First-principles data

| Crystal | Symmetry | Case | Functional | Remark | Result | observed |
|---|---|---|---|---|---|---|
| Sr3C | Cmme | at 1 GPa | r2SCAN | - | longest Sr–neighbour distance in the first coordination sphere 4.431 Å; relative change in volume ΔV/V0 -6.799 % | - |
| CeAu₄ZnGa | P4₂/mmc, #131 | - | PET-OMat-S (machine-learned potential) | - | cell volume per atom 19.8 A^3/atom | - |
| NbWSe₅ | P2₁/m, #11 | biaxially strained by +1.6% in the (100) plane | rev-vdW-DF2 | - | D(E) averaged from about 0.4 eV below to about 0.4 eV above EF 0.234 states/eV per atom; ΔE vs. the undeformed cell 4.615 meV per atom; average in-plane stress (tensile positive) 2.160 GPa | - |
| Bi₂ScS₄I | C2/m, #12 | - | PBEsol | doubtful | directionally averaged hole effective mass (harmonic mean) 0.433 m0 | - |
| Sc3S4 | C2/m | - | r2SCAN | - | min. Sc–1NN distance 2.544 Å; longest Sc–neighbour distance in the first coordination sphere 2.632 Å | - |
| MgSnAs₂ | Cm, #8 | - | HSEsol | - | theoretical energy band gap 0.00 eV | - |
| Hf₃NbCN₂ | Imm2, #44 | ε = +1% along [001], all other strain components zero | PET-OMAD-S (machine-learned potential) | - | ΔE vs. the undeformed cell 1.634 meV per atom; uniaxial tensile stress (negative in compression) 3.925 GPa | - |
| VNi7Ge2 | I4/mmm | at 2 GPa | r2SCAN | - | cell volume per atom 12.1 A^3/atom | - |
| TiCoIrPt | P4₂22, #93 | - | PET-OMat-S (machine-learned potential) | - | ΔHf -0.34 eV/atom | - |
| AgC₅N₆H₃ | P2₁/c, #14 | ε = +2.4% along [001], all other strain components zero | r2SCAN | - | mean nearest-neighbor separation 1.291 Å; min. H–1NN distance 1.082 Å; longest H–neighbour distance in the first coordination sphere 1.085 Å | - |
| Pt2Ag | Cmcm | - | RPA@r2SCAN | - | ΔHf 0.05 eV/atom | - |
| FeIr₃ | Pm3̄m, #221 | +0.8% uniaxial strain parallel to [001] | r2SCAN | - | cell volume per atom 13.9 A^3/atom | - |
| graphite (C) | P63/mmc | +1.5% uniaxial strain along [1-100], other dimensions held | HSE06 | - | theoretical energy band gap 0.00 eV | unstrained C (graphite, P63/mmc): band gap = 0.0 eV (0 K) |
| LiNb3O8 | P21/c | - | PBEsol | - | ΔHf -2.69 eV/atom | - |
| chalcopyrite silver gallium selenide | - | shear strain of +3.38% between the [001] and [110] directions | LDA | - | photon energy at which the absorption coefficient reaches 10 μm⁻¹ 1.711 eV; optical reflectance for 589 nm light 35.72 %; optical constant n at 589 nm 3.562; k (589 nm) 1.163; optical constant n at 193 nm 1.852; k (193 nm) 2.141 | unstrained AgGaSe2 (chalcopyrite, I-42d): refractive index = 2.57 |
| Mg₃Hg₂Se₅ | I4̄m2, #119 | - | r2SCAN | - | bulk modulus 50 GPa | - |
| Cs₂MgMnAg₂S₄ | C222, #21 | - | r2SCAN | - | ΔHf -1.11 eV/atom | - |
| TaCo₂Al₅ | I4/mmm, #139 | under an applied pressure of 6 GPa | PBEsol | - | cell volume per atom 13.0 A^3/atom | - |
| Hf₂ZrTiN₄ | C2/m, #12 | -1% uniaxial strain parallel to [100] | PBEsol | - | cell volume per atom 11.0 A^3/atom | - |
| Sr₂SBr₂ | R3̄m, #166 | - | LDA | - | cell volume per atom 29.6 A^3/atom | - |
| Cr3W | Immm | - | PET-OMat-S (machine-learned potential) | - | ΔHf 0.07 eV/atom | - |
| MgCdSn2O4 | Pmm2 | - | r2SCAN+rVV10 | - | photon energy at which the absorption coefficient reaches 10 μm⁻¹ 1.560 eV; optical reflectance for 589 nm light 26.08 %; optical constant n at 589 nm 2.631; k (589 nm) 1.026; optical constant n at 193 nm 1.661; k (193 nm) 1.220 | - |
| WIr₂ | C2/m, #12 | - | AM05 | doubtful: it includes the strain energy of another functional's geometry | ΔHf -0.23 eV/atom | - |
| BiZnSbO | P4/nmm, #129 | - | PBEsol | - | ΔHf -0.50 eV/atom | - |